[r²SCAN+rVV10] TiN(111), with a full layer of O in the places of the next N, and H on one O in three, Hf atom (in C8H27HfN4; bonded to 4 N, and to O of the surface) of reacted Hf(NMe2)4 (turned into C8H27HfN4 (with H3 from the slab, on O)), coverage 0.62 per nm² (remark: an idealized termination; other products may be lower): shortest bond length Hf-N = 2.08 Å, longest bond length Hf-N = 2.24 Å, bond length Hf-O (to the surface) = 2.05 Å, height above the adsorbate-free surface's top heavy atom = 2.2 Å